First-principles data

CH3CH(CH3)NH2 adsorbed on Al/Ni-terminated NiAl(110) by rev-vdW-DF2 -> smallest bond length between N of the adsorbate and Al of the surface 2.09 angstrom, d_C–C of the adsorbed species 1.52 angstrom, d(C–N) in the adsorbate 1.50 angstrom
SiH3(NEt2) adsorbed on bare α-Al2O3(0001), not dissociated, surface concentration 0.73E14 cm-2 by r²SCAN+rVV10 (remark: partly dissociated, with a bond stretched by over 18%; at best metastable, as a reacted form is lower in r2SCAN+rVV10) -> shortest N_ads–Al_surf bond distance 1.90 angstrom, shortest Si_ads–O_surf bond distance 1.72 angstrom, shortest H_ads–Al_surf bond distance 1.67 angstrom, largest Δr(Si–H) upon adsorption 0.283 angstrom, largest Δr(Si–N) upon adsorption 0.237 angstrom, largest Δr(C–N) upon adsorption 0.030 angstrom
CH3N adsorbed on Al-terminated θ-CuAl2(001) by rev-vdW-DF2 -> smallest bond length between N of the adsorbate and Al of the surface 1.94 angstrom, d(C–H) in the adsorbate 1.10 angstrom, d(C–N) in the adsorbate 1.48 angstrom